Calculated properties

1. the second transition state in the aqueous cleavage of the W-O bond of WO2(OH)-OWO2OH (a cluster model of WO3) by H3PO4, 4 further explicit waters, etchant at 1 mol/L, a path on which the metal first binds the new group; at this point: H transfer: B3LYP-D4/C-PCM distance between the central W and the leaving O 1.945 angstrom, absolute value of the imaginary frequency 604 cm^-1
2. intermediate for W-O bond breaking in aqueous H3PO4 etching of WO3 (cluster model WO2(OH)-OWO2OH), 6 further explicit waters, etchant at 1 mol/L, a path on which the metal first binds the new group; at this point: with the bond whole and a new group other than water on the metal: B3LYP-D4/C-PCM distance between the central W and the leaving O 1.896 angstrom